Calculated properties

[MS1] CsICl6 (space group R-3): formation energy = -0.71 eV/atom